First-principles data

Within derived from a calculation of effective masses (r²SCAN on HSE06+D3's structure, without spin-orbit coupling), BaCuScTe3 (barium copper scandium telluride) (Cmcm, No. 63) is found to have a contrast between the electrons' and the holes' directions in r2SCAN of 1.3.

Within derived from a calculation of effective masses (r²SCAN on HSE06+D3's structure, without spin-orbit coupling), CuScTe2 (copper scandium telluride) (P3m1, No. 156) is found to have a contrast between the electrons' and the holes' directions in r2SCAN of 1.6.